Computed values

crystal	system	theory	remark	Cl-C distance at the transition state (a bond that the reaction breaks) [Å]	lower bound on the transition state's imaginary frequency [cm-1]
clean p(2×2)-reconstructed Si(100) surface with buckled dimers	etch step CH3Cl(g) → CH3 (on 1 Si) + Cl (on 1 Si) (CH3Cl breaking its C-Cl bond), in-plane supercell area: 1.18 nm2	r2SCAN+rVV10	-	2.08	392
bare anatase TiO2(001)	etch step CH3Cl(g) → CH3 (on 1 O) + Cl (on 1 Ti) (CH3Cl breaking its C-Cl bond), 1.28 nm² cell	r2SCAN+rVV10	-	2.22	491
bare β-Si3N4(10-10)	etch step CH3Cl(g) → CH3 (on 1 N) + Cl (on 1 Si), with the surface's N-Si parted (CH3Cl breaking its C-Cl bond), 1.32 nm² cell	r2SCAN+rVV10	-	2.32	399
tetragonal SrTiO₃(001) (clean, SrO-terminated)	etch step CH3Cl(g) → CH3 (on 1 O and 1 Sr) + Cl (on 2 Sr) (CH3Cl breaking its C-Cl bond), in-plane supercell area: 1.21 nm2	r2SCAN+rVV10	-	2.20	507
bare NiO(100)	etch step CH3Cl(g) → CH3 (on 1 Ni) + Cl (on 1 Ni) (CH3Cl breaking its C-Cl bond), 1.38 nm² cell	r2SCAN+rVV10	a structure isn't fully relaxed; its electronic state is in doubt; no Hubbard U	2.94	159
IrO₂ (110) surface, no adsorbates	etch step CH3Cl(g) → CH3 (on 1 Ir) + Cl (on 1 Ir) (CH3Cl breaking its C-Cl bond), in-plane supercell area: 1.20 nm2	r2SCAN+rVV10	-	2.28	257
adsorbate-free amorphous HfO₂	etch step CCl4(g) → CCl3 (near the surface, with no covalent bond to it) + Cl (on 1 Hf), where the CCl3 is held as a cation (CCl4 breaking its C-Cl bond), in-plane supercell area: 1.19 nm2	r2SCAN+rVV10	one patch of a glass that a learned potential made	2.65	90
clean (110) surface of molybdenum	etch step CH3Cl(g) → CH3 (on 3 Mo) + Cl (on 3 Mo) (CH3Cl breaking its C-Cl bond), in-plane supercell area: 1.12 nm2	r2SCAN+rVV10	its electronic state is in doubt	2.22	424